We ran PET-OMAD-S (machine-learned potential) on the As_Se defect (site 1 of 2) in BeCdSe2 [Pmc2_1] (1 in 16) and found that its ΔE_sub is 1.82 eV.